DFT results

Q: What does r2SCAN+rVV10 give for Ba$_2$SrUAs$_4$ in P2/m?
A: The volume is 31.2 Å³ per atom.